First-principles data

[r2SCAN+rVV10//rev-vdW-DF2] 1,3-cyclohexadiene molecule adsorbed on the (100) surface of iridium, chd: 1,3-cyclohexadiene (remark: the same calculation in rev-vdW-DF2 missed its lab check on binding energies): harmonic Gibbs free energy of adsorption at 10 Pa and 200 °C = -2.01 eV, harmonic Gibbs free energy of adsorption at 10 Pa and 300 °C = -1.72 eV, harmonic Gibbs free energy of adsorption at 10 Pa and 400 °C = -1.43 eV
[rev-vdW-DF2//r2SCAN+rVV10] amorphous Si3N4 with 4.3 NH2 and 4.3 NH per nm², etch step (*N)3Si(NH2) + HF(g) + NH3(g) → (*N)2SiF(NH2) + *NH + NH3(g) (HF breaking the Si-N back bond, with NH3 as the proton's relay), at the Si that starts bonded to N at 1.72, N at 1.75, N at 1.77 and N at 1.77 Å, whose 1.77 Å bond breaks, 1.16 nm² cell (remark: r2SCAN+rVV10 missed its lab check on barriers; a higher saddle may lie on the way; its edge-sharing tetrahedra may be unusually reactive; one patch of a glass that a learned potential made; one site of one small amorphous model; the barrier may be largely the molecule's release from another site; the surface is metastable, as it has a lower form): Ea (from the adsorbed state) = 2.20 eV
[ωB97X-D3(BJ)] gaseous Pt(CO)2(NMe3), name: dicarbonyl(trimethylamine)platinum: ZPE = 3.791 eV
[r2SCAN meta-GGA] indium zinc oxide (amorphous, 1 In per 5 Zn), O atom (bonded to 4 Zn; 3.93 Å from the defect) at interstitial H (charge -1; as a hydroxyl; nearest metals Zn at 2.4 Å, Zn at 2.4 Å, Zn at 2.6 Å, Zn at 2.8 Å and In at 2.9 Å) (remark: not checked against measurements; a learned potential made the glass; it may ionize in a larger cell; metals trap two of the electrons, and in HSE06 such forms are almost never as stable as charge +1; without the cell's charged background, about 0.2 eV higher per unit of positive charge; with the core hole its sign may differ): initial-state O 1s binding energy relative to the average for oxygen in the defect-free film = -0.49 eV, defect-induced initial-state shift in the O 1s binding energy of the same atom = -0.08 eV
[transition-state theory on RPBE] single adsorbed Co atom on Co(0001) surface-alloyed with Pt to 25% of the top layer (remark: not checked against measurements; the added element's arrangement is assumed): adatom hop rate per path along the easy diffusion direction at 25 °C = 21000 s⁻¹, adatom hop rate per path along the easy diffusion direction at 100 °C = 880000 s⁻¹, adatom hop rate per path along the easy diffusion direction at 250 °C = 6.1e+07 s⁻¹, adatom hop rate per path along the easy diffusion direction at 400 °C = 6.3e+08 s⁻¹
[DD-r2SCAN] β-Ga2O3, complex formed by substitutional S on the O site and the Ga vacancy (S_{O}–V_{Ga}), Ga site with 4 O neighbours at a mean 1.84 Å and O site with 3 Ga neighbours at a mean 1.87 Å, magnetic moment 0 μ_B at q = +1 and 1 μ_B at q = 0 (remark: one charge is never the lowest (negative U); the same atoms are lower as another defect; a lower electronic state was found; it has rearranged away from the named sites; the host also self-traps holes; from an extrapolated curve; such barriers missed their lab check, and real ones can be far lower): Marcus barrier for valence-band hole capture by the 0 charge state = 0.19 eV
[r2SCAN meta-GGA] hexagonal TaN (space group P-6m2), vacancy-mediated Sb diffusion, N-substitutional, in a pair with V_N, rich limits at Δμi = 0 or zero vacancy formation energy, whichever is reached first, without other compounds (remark: this method missed its lab check; a structure wasn't relaxed in its final electronic state; diffusion in real samples may be far faster): activation energy for diffusion including vacancy formation in the tantalum-rich limit = 6.69 eV, activation energy for diffusion including vacancy formation in the nitrogen-rich limit = 9.34 eV
[r2SCAN+rVV10//rev-vdW-DF2] decomposition of adsorbed NH2 to adsorbed NH and adsorbed H on silicon-terminated HfSi(210) (indexed with b < c < a) (remark: not checked against measurements): reaction energy E_rxn, non-interacting separate adsorbates = -0.54 eV
[PBEsol ΔSCF on r2SCAN+rVV10 geometries] clean monoclinic HfO2(001) surface, Cl atom (in ClF; bonded to F, and to O of the surface) of reacted ClF3 (split into ClF (on O) and 2 × F (on Hf)), adsorbed at a surface density of 0.95 × 10¹⁴ per cm² (remark: its lab check passed, but had no case like this; the surface is metastable, as it has a lower form; other products may be lower; less sure, as electrons probably drifted into a level that the hole pulls down): binding energy Eb of the chlorine 2p3/2 level with respect to the vacuum level of the surface without adsorbates (calibrated to one measured line) = 209.19 eV
[ωB97M-V/SMD//B3LYP-D4] acid hydrolysis of the Ge–O bond in the GeO2 cluster model Ge(OH)3-OGe(OH)3 by aqueous H3O⁺, 4 additional explicit H₂O, etchant at 1 mol L⁻¹, associative reaction path (remark: this method missed its lab check; in ωB97M-V/SMD it lies below a neighboring minimum, so is no barrier from that side; probably too high, as the hydronium must stay beside the bond): ΔG of TS2 vs. separated reactants (H transfer, 25 °C) = 33.3 kJ/mol, ΔG(TS3, H transfer) vs. separated reactants at 25 °C = 35.1 kJ/mol
[r2SCAN+rVV10] SiO2(101) (α-cristobalite, 4.9 single silanols/nm²), reaction O-SnCl3* + NH3 → O-SnCl2(NH2)* + HCl (co-reactant's ligand exchange; following O-H* + SnCl4 → O-SnCl3* + HCl; the grafted Sn is bonded to one O of the surface), 1.63 nm² supercell (remark: charges from the smooth valence density): Bader charge on the reacting O atom in the transition state = -1.47 e, Bader charge on the reacting Sn atom in the transition state = 2.17 e, Bader charge on the reacting Cl atom in the transition state = -0.53 e, Bader charge on the reacting N atom in the transition state = -1.37 e
[r2SCAN+rVV10 with HSE06 band edges] 2H-MoTe2 (space group P63/mmc), substitutional Sn on the Mo site (Sn_{Mo}): ZPL of the conduction-band-to-defect transition (initial charge state 0) = 0.61 eV, relaxation energy for electron capture in charge state 0 = 0.01 eV, 300 K emission peak width (FWHM) for capture of a CBM electron by the 0 charge state = 0.07 eV
[r2SCAN meta-GGA] InGaZnO4 with an amorphous structure, Zn atom (bonded to 5 O; to 4 O without the defect; 3.55 Å from the defect) at an O vacancy holding one H (charge -1; as H on metal; the missing O was bonded to 1 In and 2 Ga; nearest metals Ga at 1.7 Å, Ga at 1.8 Å, In at 2.4 Å, Zn at 2.8 Å and Zn at 3.2 Å) (remark: such values missed their lab check; a learned potential made the glass; metals trap two of the electrons, and in HSE06 such forms are almost never as stable as charge +1): C_Q(⁶⁷Zn) = 33.9 MHz, asymmetry parameter of the nuclear quadrupole interaction = 0.57
[rev-vdW-DF2 on r2SCAN+rVV10 geometries] amorphous ZnSnO3, reaction Sn-O + H2O → Sn-OH + H-O of one molecule with one Sn-O bond, at one 2.15 Å bond picked for a low transition state, with the attacked Sn bonded to 6 O, and the leaving O to 2 Sn and 1 Zn at angles of 102° and 103° to the bond (remark: the same calculation in r2SCAN+rVV10 missed its lab check on reaction energies; a learned potential made the glass; other bonds change too; the search is unsure in glasses with a metal; the attacked bond doesn't fully break): reaction energy ΔE referenced to the isolated molecule and the bare glass, negative if favorable = 0.19 eV
[RPBE] interstitial C at the metastable form of the coincidence interface of Si-terminated NiSi2(111) with N-terminated TiN(111), one solute atom per 0.88 nm², with TiN strained -2.8% and -2.8% to fit a 7:12 surface-cell match at 10.9° rotation (remark: the same calculation in r2SCAN missed its lab check; an idealized interface, with no sites tried inside the TiN; the clean interface may be only metastable; the fracture surfaces are metastable; the conductor would break within itself first): Rice-Wang ΔW_sep per solute, solute retained on the cleaved NiSi2 surface (< 0 embrittling) = 0.17 eV
[r2SCAN+rVV10] aniline adsorbed on fluorinated bixbyite In2O3(111), with 10.1 F per nm², non-dissociative adsorption, θ = 0.56 nm⁻² (remark: one of several forms of this termination; a bond of the surface opens): shortest interfacial N-In bond, adsorbate N to substrate In = 2.26 angstrom, minimum H-bond length, adsorbate N-H···F (H···acceptor distance) = 1.83 angstrom, largest-magnitude change in C-N bond length on adsorption (signed) = 0.051 angstrom, largest-magnitude change in N-H bond length on adsorption (signed) = 0.023 angstrom, largest adsorption-induced change in C-C bond length = -0.010 angstrom